## GaTb3O6 in #36
r2SCAN results
minimum gallium–oxygen bond distance d_min: 1.84 Å
minimum terbium–oxygen bond distance d_min: 2.21 Å

## La4BBr5 in #12
r²SCAN+rVV10 results
average net Bader charge per La atom: 1.51 e
average net Bader charge per B atom: -2.19 e
average net Bader charge per Br atom: -0.77 e

## TbNaSi2O6 in #14
r2SCAN results
average electron effective mass: 0.50 m_e

## Cu2CaBaSi2 in #164
r2SCAN results
spectral position of the reflectivity minimum: 400 nm
reflectivity at the dip: 20 %

## C16H12Cl2HgN4O2 in #2
r²SCAN+rVV10 results
n(N 2p) per atom summed over filled states: 3.5
occupied N 2p band center relative to the valence band maximum: -5.36 eV
n(H 1s) per atom summed over filled states: 0.6
occupied H 1s band center relative to the valence band maximum: -6.10 eV
n(Cl 3p) per atom summed over filled states: 5.5
occupied Cl 3p band center relative to the valence band maximum: -2.37 eV

## Sc3Te in P4/mmm
r2SCAN results
n(Sc 3d) per atom summed over filled states: 1.9
centre of gravity of the occupied Sc 3d states with respect to the Fermi energy: -1.17 eV
n(Te 5s) per atom summed over filled states: 1.7
centre of gravity of the occupied Te 5s states with respect to the Fermi energy: -12.68 eV
n(Te 5p) per atom summed over filled states: 4.6
centre of gravity of the occupied Te 5p states with respect to the Fermi energy: -4.46 eV

## C24H16Cd2N18 in P-1
r²SCAN+rVV10 results
effective mass of holes at an angle of 17° to [101]: 16 m_e
effective mass of holes at an angle of 5° to [10−1]: 27 m_e

## TiHfAmSrO6 in #216
r²SCAN+U results
local magnetic moment on Am: 6.44 μB
local magnetic moment on Ti: 0.12 μB